According to DFT (r2SCAN), orthorhombic Zr2Cr4Si5 (No. 72) has a heat of formation of -0.48 eV per atom.